DFT results

compound & symmetry & system & method & remark & result \\
\hline
NaBiHf2O6 & P4/mmm & - & r2SCAN & doubtful & hole mass (harmonic mean over directions) 1.645 m_e \\
SrCu2TiSe4 & Ama2 & - & PBE & - & hole mass (harmonic mean over directions) 0.685 m_e \\
rock-salt AgCl & Fm-3m & - & PBEsol & - & hole mass (harmonic mean over directions) 0.632 m_e \\
MgAl2SiO6 & P-3m1 & -3% biaxial strain in the (0001) plane & PBE+D3(BJ) & - & hole mass (harmonic mean over directions) 1.205 m_e; energy relative to the unstrained cell 26.22 meV/atom; mean in-plane stress, positive in tension -14.43 GPa \\
LaScSi2O7 & C2 & - & PBEsol & doubtful & hole mass (harmonic mean over directions) 1.971 m_e \\
NaAuF4 & I4/mcm & +2% biaxial strain in the (110) plane & PBEsol & doubtful & hole mass (harmonic mean over directions) 2.312 m_e \\
CdZnNbVO7 & P1 & - & PBE & - & hole mass (harmonic mean over directions) 2.522 m_e \\
TiSiC2 & P3m1 & -2.4% biaxial strain in the (0001) plane & PBE & - & hole mass (harmonic mean over directions) 0.587 m_e; energy relative to the unstrained cell 14.13 meV/atom; mean in-plane stress, positive in tension -8.248 GPa \\
MgZrN2 & Ima2 & - & PBEsol & doubtful & hole mass (harmonic mean over directions) 1.125 m_e \\
Sr2ZrTiO6 & Amm2 & started as Amm2 & PBE & doubtful & hole mass (harmonic mean over directions) 1.447 m_e \\
BaSrHf2O6 & P4/mmm & +1% biaxial strain in the (001) plane & PBE & doubtful & hole mass (harmonic mean over directions) 1.286 m_e; energy relative to the unstrained cell 3.108 meV/atom \\
Pb2AsTaO6 & Amm2 & - & LDA & - & hole mass (harmonic mean over directions) 0.343 m_e \\